Computed values

With rev-vdW-DF2, we obtain for the elementary step SiH2Cl2* + * → SiHCl2* + H* on Mo(110) (remark: this method missed its lab check; it probably has a faster way to split; further bonds break past the saddle) a forward barrier Ea,fwd, referenced to the adsorbed reactant of 0.02 eV and an energy of the activated complex relative to the reactant in the gas phase of -2.55 eV.
Calculations on the surface reaction cyclo[C(CCH)CCHCHCHCH](ads) → cyclo[C(C)CCHCHCHCH](ads) + CH(ads) on Ru(10-15) with rev-vdW-DF2 (remark: this method missed its lab check) yield a forward barrier Ea,fwd, referenced to the adsorbed reactant of 0.98 eV.